{"formula": "Y2Ge5", "sg": "Pmmn", "case": "isolated Zn impurity", "xc": "DFT (r2SCAN)", "dilute heat of solution of Zn [eV]": 0.46, "Zn dissolution enthalpy under solute-saturated conditions [eV]": 0.72, "change in supercell volume due to one Zn atom [Å3]": 1.1}
{"formula": "Sc3Si5", "sg": "P-62m", "case": "dilute Zn solute", "xc": "DFT (r2SCAN)", "dilute heat of solution of Zn [eV]": -0.15, "Zn dissolution enthalpy under solute-saturated conditions [eV]": -0.09, "change in supercell volume due to one Zn atom [Å3]": 3.3}
{"formula": "marcasite-type RuN2", "case": "isolated Zn impurity", "xc": "DFT (r2SCAN)", "dilute heat of solution of Zn [eV]": 0.23, "Zn dissolution enthalpy under solute-saturated conditions [eV]": 0.47, "change in supercell volume due to one Zn atom [Å3]": 1.5}
{"formula": "Mo5C2", "sg": "C2/c", "case": "isolated Zn impurity", "xc": "DFT (r2SCAN)", "dilute heat of solution of Zn [eV]": 1.04, "Zn dissolution enthalpy under solute-saturated conditions [eV]": 1.14, "change in supercell volume due to one Zn atom [Å3]": -0.5}